| Formula | Space group | Functional | Result | lab value |
|---|---|---|---|---|
| fcc neodymium | - | r2SCAN meta-GGA | volumetric mass density 6.74 g cm⁻³; density of states at the Fermi energy 1.299 per eV per atom | Nd (hcp, P63/mmc): density = 7 g/cm³ (293 K, X-ray) |
| Ti5Sn2N3 | R-3m, rhombohedral | r2SCAN meta-GGA | volumetric mass density 6.48 g cm⁻³; formation energy with respect to competing phases 27 meV/atom; atomization energy per atom 5.72 eV atom⁻¹; density of states at the Fermi energy 0.67 per eV per atom | - |